Q: What does PBEsol on r2SCAN geometries give for Be dissolved in hexagonal TaN (tantalum(III) nitride) (P-6m2, #187) (rich limits from the elemental reference phases or the onset of spontaneous vacancy formation, neglecting secondary compound phases) (remark: the same calculation in r2SCAN missed its lab check; this route is in doubt)?
A: The equilibrium activation energy Q for diffusion via Ta vacancies in the Ta-rich limit, measured from its lowest-energy site is 5.76 eV and the N-rich equilibrium activation enthalpy of diffusion via V_Ta, with its most stable site as the zero of energy is 2.67 eV.